Task: estimate the HSE06 on r2SCAN geometries result for an O atom (neighbours Ga at 1.77 Å (which has 3 O), Ga at 1.93 Å (5 O), Ga at 2.08 Å (5 O); 2.64 Å from the defect) at an O vacancy (charge +1; the missing O was bonded to 2 Ga and 1 Zn; nearest metals Ga at 1.7 Å, Ga at 1.7 Å, Zn at 2.1 Å, Zn at 3.6 Å and Zn at 3.8 Å) in amorphous oxide of Ga and Zn in the atomic ratio 2:1 (remark: not checked against measurements; a learned potential made the glass; this form is never the stable one in HSE06).
Answer: isotropic ¹⁷O hyperfine constant a_iso -18.1 MHz, ¹⁷O hyperfine principal value (smallest in magnitude) -4.7 MHz, principal ¹⁷O HFCC (middle in magnitude) -5.4 MHz and ¹⁷O hyperfine principal value (largest in magnitude) -44.2 MHz

Task: estimate the rev-vdW-DF2 result for H2(ads) on θ-CuAl2(001) (Al-term., 21.9 H/nm² preadsorbed) (1.46 nm² cell) (remark: a stray imaginary mode, so a lower structure may lie near).
Answer: intra-adsorbate H–H bond length 0.75 angstrom

Q: What does DD-r2SCAN give for silicon on the boron site in h-boron nitride (net spin 0 μB at charge +1 and 1 μB at charge 0) (remark: such values missed their lab check)?
A: The vertical optical transition energy for electron ionization at q = 0 is 4.63 eV and the classical (Franck-Condon) emission energy for radiative hole capture at charge 0 is 2.11 eV.

Task: estimate the LAK on r2SCAN geometries result for an O atom (bonded to 4 In; 3.10 Å from the defect) at interstitial H (charge +1; as a hydroxyl; nearest metals Zn at 2.4 Å, In at 2.5 Å, Zn at 2.5 Å, In at 2.9 Å and Zn at 3.1 Å) in amorphous oxide of In and Zn in the atomic ratio 2:1 (remark: such values missed their lab check; a learned potential made the glass).
Answer: ¹⁷O quadrupolar coupling constant C_Q -0.97 MHz

Q: What does PBEsol on HSE06 geometries give for boron on the magnesium site adjacent to titanium on the magnesium site in magnesium oxide (#225) (charge -1, spin 1, about Cs symmetry, nucleus: Ti with 6 O at 2.08 to 2.28 Å and 1 B at 2.17 Å, part of the defect and with the most spin) (remark: transition-metal guests' couplings missed their lab check; the orbital term is left out, and may be large)?
A: The A_dip(⁴⁷Ti) (A∥ = A_iso + 2A_dip) is -5.05 MHz.

Q: What does r²SCAN give for palladium diffusion by exchange with a vacancy in molybdenum phosphide (#187) (on Mo's site, paired with a vacancy of Mo) (remark: a structure wasn't relaxed in its final electronic state)?
A: The Bader charge on Pd at the saddle point is -0.02 e, the Pd magnetic moment at the saddle point is 0 μ_B, the saddle-point relaxation volume is 6.8 Å3, the shortest Pd–P separation in the transition-state geometry is 2.46 angstrom and the shortest Pd–Mo separation in the transition-state geometry is 3.18 angstrom.

Q: What does r2SCAN+rVV10 give for a bilayer of H-WSeTe (Te-W-Se from the bottom) on H-WSeTe (Se-W-Te from the bottom) with its upper layer shifted 5/12 of the cell's long diagonal from AbA AbA stacking (sites lettered from the bottom, anions in capitals, AbA BcB is at 1/3) (remark: not checked against measurements)?
A: The ΔE relative to AbA BcB stacking is 8.04 meV per unit cell, the vertical distance between the nearest atomic planes of adjacent layers is 3.746 angstrom and the potential step (top vacuum minus bottom vacuum) is -18.1 mV.

Task: estimate the r²SCAN result for an O atom (bonded to 1 In and 2 Zn at 1.92 to 2.04 Å) in amorphous oxide of In and Zn in the atomic ratio 1:1 (defect-free, quenched sample 7) (remark: such values missed their lab check; a learned potential made the glass).
Answer: ¹⁷O quadrupolar coupling constant C_Q 6.32 MHz and quadrupolar asymmetry parameter ηQ 0.51

Task: estimate the r²SCAN result for osmium diffusion by exchange with a vacancy in RuTi (#221) (on Ru's site, paired with a vacancy of Ru).
Answer: Q_Bader(Os), lowest-energy state -2.01 e, μ(Os) in the lowest-energy state 0 μ_B, ΔV_rel (ground state) -3.1 Å3, d_min(Os-Ti) in the lowest-energy configuration 2.63 angstrom and d_min(Os-Ru) in the lowest-energy configuration 3.07 angstrom

Task: estimate the r²SCAN result for the H interstitial near the Al2O3/4H-SiC(0001) interface (2.5 Å into the 4H-SiC from interface 2, the C face, (000-1), of 4H-SiC against Al2O3, bonded to 1 C + 1 Si at charge +1, bonded to 1 C at charge -1) (remark: one site in one model; the same calculation in HSE06 missed its lab check).
Answer: defect effective U parameter centered on charge state 0 -0.01 eV

Q: What does r²SCAN give for an O atom (bonded to 1 In and 3 Zn; to 1 In and 2 Zn without the defect; 3.61 Å from the defect) at an O vacancy with two H 4.1 and 4.2 Å away (charge 0; as two H on metals; the missing O was bonded to 4 In; the metals nearest to the vacant site are In at 2.3 Å, In at 2.6 Å, In at 2.6 Å, In at 2.8 Å and Zn at 3.0 Å) in amorphous In-Zn oxide (In:Zn = 1:2) (remark: such values missed their lab check; a learned potential made the glass)?
A: The ¹⁷O quadrupolar coupling constant C_Q is -1.29 MHz and the quadrupolar asymmetry parameter ηQ is 0.79.

Q: What does HSE06+D3(BJ) give for interstitial H near the interface of amorphous HfO2 on monolayer MoS2 (0.4 Å into the monolayer MoS2 from interface 2, bonded to 1 O at charge +1, bonded to 1 Hf at charge -1) (remark: one site in one model; one charge is only metastable; this method missed its lab check)?
A: The thermodynamic charge-state transition energy (+1/-1) measured from the valence band top of amorphous HfO2 is 3.92 eV and the depth of the (+1/-1) defect level below the conduction band edge of amorphous HfO2 is 1.63 eV.

Q: What does rev-vdW-DF2 give for SiH2I2 on Ru/Si-terminated RuSi(110) (CsCl type) with 5.1 I/nm² precoverage (0.97 nm² cell) (remark: this method missed its lab check on clean surfaces)?
A: The E_ads (negative if bound) is -0.54 eV.

Q: What does HSE06 ΔSCF on r2SCAN+rVV10 geometries give for an F atom (in a molecule with no bond to the surface; bonded to C; one of 3 alike) of intact adsorbed CF3COOH on Si(100)-(2×1) with one OH and one H coadsorbed on each dimer in a non-alternating arrangement along the row (coverage 0.85 per nm²) (remark: not checked against measurements; the surface is metastable, as it has a lower form; at best metastable, as a reacted form is lower)?
A: The chemical shift ΔEb of the fluorine 1s binding energy relative to fluorine bonded to carbon in CF3COOH vapour is -1.41 eV.

Q: What does r²SCAN give for an In atom (bonded to 5 O; 3.60 Å from the defect) at two interstitial H from a split H2 (charge 0; as one H on metal and a hydroxyl; the metals nearest to either H are In at 1.8 Å, Ga at 2.3 Å, In at 2.7 Å, In at 2.7 Å and In at 2.8 Å) in amorphous In-Ga oxide (In:Ga = 1:1) (remark: such values missed their lab check, which had only other elements; a learned potential made the glass)?
A: The ¹¹⁵In quadrupole coupling C_Q (eQV_zz/h) is -424 MHz and the quadrupolar asymmetry parameter ηQ is 0.60.

Q: What does r2SCAN+rVV10 give for the band of the O-H stretch of hydrogen-bonded OH bonded to Si (the higher in wavenumber of 2 such; one mode per cell) at the reacting site after the step O-H* + RuCpEt(CO)2 → O-Ru(C5H5)(CO)2* + C2H6 on low-cristobalite SiO2(101) (single-silanol coverage: 4.9 nm⁻²) (1.6 nm² cell) (remark: such values missed their lab check in r2SCAN+rVV10; the product may have lower forms; rough for a hydrogen-bonded group)?
A: The band position with Morse anharmonic correction is 3418 1/cm.